Simulation summary

formula; system; functional; remark; apparent activation energy along the proposed path, relative to the reactant in the gas phase [eV]
Al(CH3)3* dissociation into Al(CH3)2* and CH3* on F-precovered Ru(0001) (11.8 F/nm²); slab area 1.02 × 10⁻¹⁴ cm² per cell; RPBE//rev-vdW-DF2; "any barrier to entering the layer is left out; no saddle, as the path falls straight to the products; the top lies below the separated reactants or products"; -0.50
the reaction Ir(acac)(CO)2* → Ir(CO)2* + acac* on Ir(211) precovered with 4.4 Al per nm²; 1.82 nm² cell, acac: acetylacetonate; rev-vdW-DF2; "this method missed its lab check on clean surfaces' barriers; no saddle, as the path falls straight to the products"; -3.80
H2O2* → 2 OH* at an Mo(110) surface covered beforehand by 2.3 (EtCp) per square nanometre; slab area 1.75 × 10⁻¹⁴ cm² per cell; r²SCAN+rVV10//rev-vdW-DF2; "the same calculation in rev-vdW-DF2 missed its lab check on clean surfaces' barriers; any barrier to entering the layer is left out; no saddle, as the path falls straight to the products; the top lies below the separated reactants or products"; -0.60
dissociation of adsorbed RhCl3 into adsorbed RhCl2 and Cl on Zn-precovered Rh(111) (15.9 Zn atoms per nm²); slab area 1.01 × 10⁻¹⁴ cm² per cell; optB88-vdW//rev-vdW-DF2; "the same calculation in rev-vdW-DF2 missed its lab check on clean surfaces' barriers; no saddle, as the path falls straight to the products; a reactant or product has no intact minimum"; -1.83